First-principles data

Crystal  Space group  Method  Shortest Hf–neighbor distance in the first coordination shell [Å]  Distance from Hf to its farthest first-shell neighbor [Å]
HfMoO5  Pm  DFT (PBE)  1.975  2.406
HfO8Ti2Zr  Pm  DFT (PBE)  1.961  2.093
CHfN5Ti5  Cm  DFT (PBE)  2.196  2.212
HfGe2Si3N8  Pm  DFT (PBEsol)  1.954  2.042